First-principles data

orthorhombic AgRhGeS₄ (space group Imma), negative charge carriers (e⁻) | HSE06+SOC | absolute Seebeck coefficient S(T = 600 K) at doping level N = 1e+18 cm⁻³: -522 μV/K | absolute Seebeck coefficient S(T = 600 K) at doping level N = 1e+19 cm⁻³: -328 μV/K | absolute Seebeck coefficient S(T = 600 K) at doping level N = 1e+20 cm⁻³: -164 μV/K | absolute Seebeck coefficient S(T = 600 K) at doping level N = 1e+21 cm⁻³: -94 μV/K
Cd3Te2S (space group P3m1) | r²SCAN+rVV10 | average linear thermal expansion coefficient at room temperature: 4.1 10⁻⁶/K | average linear thermal expansion coefficient between 300 and 1000 K: 4.4 10⁻⁶/K | fully quasi-harmonic thermal expansion coefficient at room temperature: 4.3 10⁻⁶/K | mean Gruneisen coefficient γ(300 K): 0.44 | thermal pressure slope αV·KT at room temperature: 0.57 MPa/K | volumetric expansion from zero-point vibrations relative to the static lattice: 0.32 % of volume
MgAl₂O₄ spinel (space group Fd3̄m), negative charge carriers (e⁻) | PBEsol on HSE06 bands | phonon cutoff energy: 106 meV
trigonal ZnPtTeO₆ (space group P3̄1c), 600 K | r2SCAN | frequency below which phonons contribute 50% of κL: 72 cm-1 | frequency below which phonons contribute 90% of κL: 233 cm-1
orthorhombic BaAg₂MnS₄ (space group I222) | r2SCAN (remark: without LO-TO splitting) | top zone-centre optical mode: 346 cm-1
triclinic BaSr₃Bi₄O₁₂ (space group P1), negative charge carriers (e⁻) | r²SCAN+SOC (remark: The undoped crystal's own electrons and holes change the coefficient by 10 μV/K or more up to 10¹⁸ per cm³ at 600 K and up to 10¹⁹ at 900 K, and the second set's often at heavier doping and lower temperature too. Those values hang on the gap, and on giving electrons and holes the same relaxation time. r2SCAN usually makes a gap too narrow. HSE06 gives these bands a gap of 0.96 eV) | absolute Seebeck coefficient S(T = 900 K) at doping level N = 1e+18 cm⁻³: -174 μV/K | absolute Seebeck coefficient S(T = 900 K) at doping level N = 1e+19 cm⁻³: -302 μV/K | absolute Seebeck coefficient S(T = 900 K) at doping level N = 1e+20 cm⁻³: -209 μV/K | absolute Seebeck coefficient S(T = 900 K) at doping level N = 1e+21 cm⁻³: -92 μV/K
tetragonal Cs₃MnBr₅ (space group I4/mcm) | r²SCAN+U+rVV10 | linear strain along a (%) per 1% increase in volume: 0.40 | Δc/c0 in percent at a ΔV/V0 of 1%: 0.20
CaSn2O5 (space group Cmcm), electrons | r²SCAN+SOC | absolute Seebeck coefficient S(T = 900 K) at doping level N = 1e+18 cm⁻³: -485 μV/K | absolute Seebeck coefficient S(T = 900 K) at doping level N = 1e+19 cm⁻³: -290 μV/K | absolute Seebeck coefficient S(T = 900 K) at doping level N = 1e+20 cm⁻³: -120 μV/K
trigonal Y₂CH₂ (space group P3̄m1) | HSE06+SOC | undoped a-axis Seebeck coefficient at room temperature: -28 μV/K | undoped a-axis Seebeck coefficient at 600 K: -29 μV/K | undoped a-axis Seebeck coefficient at 900 K: -27 μV/K | c-axis Seebeck coefficient αc (undoped, T = 300 K): -38 μV/K | c-axis Seebeck coefficient αc (undoped, T = 600 K): -47 μV/K | c-axis Seebeck coefficient αc (undoped, T = 900 K): -50 μV/K
hexagonal RbSc(SeO₃)₂ (space group P6₃mc) | r2SCAN | peak electromechanical coupling k² of the shear thickness mode: 7.5 % | largest effective transverse piezoelectric coefficient of a clamped film: 0.22 C/m² | energy-harvesting figure of merit FOM_max: 0.9 GPa
tetragonal TaTe₄ (space group P4/mcc), Ta 4f core electrons, reference: tantalum, in space group 229 | r2SCAN | binding energy EB (EF = 0): 23.51 eV | core-electron binding energy shift (ΔCEBE): 1.91 eV | initial-state shift: 2.00 eV | BE shift due to core-hole screening: -0.09 eV
SrCa2P2 (space group P-3m1) | r²SCAN+rVV10 | mean on-site interatomic force constant (IFC) for Sr: 59 N/m | mean on-site interatomic force constant (IFC) for Ca: 91 N/m | mean on-site interatomic force constant (IFC) for P: 92 N/m